Computed values

formula; space group; system; functional; remark; surface energy σ [J/m²]
Au8Cu(0 0 1) surface; I4/mmm, tetragonal; film thickness 3.9 Å; PBEsol; -; 1.3
BaAgVTe3; P21/m; (100) surface, 7.8 Å film; PET-OMat-S (machine-learned potential); -; 0.4
BaPd2GaSb(1 0 0) surface; P4/nmm, tetragonal; film thickness 6.9 Å; LDA; doubtful: it includes the strain energy of another functional's geometry; 1.1
HfFeGe(0 0 1) surface; P4/nmm, tetragonal; film thickness 18.7 Å; r2SCAN+rVV10; -; 1.4
Sr2ScBiO6(11-20) surface; R-3, rhombohedral; film thickness 11.6 Å; r2SCAN; -; 1.2
Au2ZnGa2(0001) surface; P-3m1, trigonal; film thickness 5.3 Å; r2SCAN; -; 0.6
Mg3La3Au2In(10-10) surface; P-62m, hexagonal; film thickness 6.5 Å; r2SCAN; -; 1.0
Y3Pd2; P4/mbm; (100) surface, 15.4 Å film; PBEsol; -; 1.3
MnPd4; I4/m; (110) surface, 8.6 Å film; HSE06; "not the ground state; doubtful: it includes the strain energy of another functional's geometry"; 1.7
perovskite InCrO3(1 0 0) surface; -; film thickness 5.4 Å; PBEsol; not the ground state; 1.4
CsLi2Sb; Pmmn; (100) surface, 9.5 Å film; PET-MAD-S 1.6 (machine-learned potential); -; 0.5
L21 TiCo2Al(1 1 0) surface; -; film thickness 4.1 Å; r2SCAN; doubtful; 2.5
Hf3Ti3GeSi2(10-10) surface; P-62m, hexagonal; film thickness 6.0 Å; PBEsol; -; 2.7
Mg2SnSiP4; I-4; (100) surface, 14.5 Å film; LDA; doubtful: it includes the strain energy of another functional's geometry; 1.0
PuSi; Pnma; (001) surface, 5.6 Å film; GAM; doubtful: it includes the strain energy of another functional's geometry; 1.1
Ag6Cu(11-20) surface; R-3m, rhombohedral; film thickness 4.3 Å; r2SCAN; -; 1.1